NaNiO2 in Pmmn, (100) surface, 11.2 Å film | PBEsol | total magnetic moment per atom: 0.18 μ_B/atom
V$_4$Pd in Fmmm, (010) face, 8.5 Å thick | PBEsol | DOS near E$_F$ (about ±0.2 eV): 1.140 states/eV per atom